Q: What does r2SCAN and HSE06 give for CuMg$_3$O$_4$ (copper magnesium oxide) (Cmmm)?
A: The electronic contribution to the dielectric constant is 3.51, the lattice contribution to the permittivity ε$_{latt}$ is 8.28, the refractive index is 1.87, the birefringence is 0.043, the reflectance R (hν < E$_g$) is 0.092 and the electronic contribution to the polarizability is 8.15 Å³ per formula unit.

Task: estimate the r2SCAN+rVV10 result for AgMg$_2$InSe$_4$ (silver magnesium indium selenide) (I$\bar{4}$2m).
Answer: √⟨u²⟩ per Cartesian component for Ag at 298 K 0.179 Å, √⟨u²⟩ per Cartesian component for Mg at 298 K 0.134 Å, √⟨u²⟩ per Cartesian component for In at 298 K 0.125 Å and √⟨u²⟩ per Cartesian component for Se at 298 K 0.126 Å

Q: What does r2SCAN + spin-orbit coupling give for MoNaKO$_2$F$_4$ (P4/nmm) (remark: The holes are so heavy that they may hop rather than move in bands, which the calculation assumes)?
A: The Seebeck tensor component S$_{aa}$ at 900 K without doping is -773 uV/K and the intrinsic c-axis thermopower at 900 K is 1180 uV/K.

Task: estimate the r2SCAN result for Y$_2$OC$_2$N$_4$ (C2/c).
Answer: Y phonon band center 172 cm⁻¹, C phonon band center 878 cm⁻¹, O phonon band center 408 cm⁻¹ and N phonon band center 585 cm⁻¹